According to vdW-DF2, WCl₅ adsorbed on a bare TiN(100) slab (molecular adsorbate, areal density 0.86 nm⁻²) has a shortest W(adsorbate)-N(surface) bond length of 2.18 Å.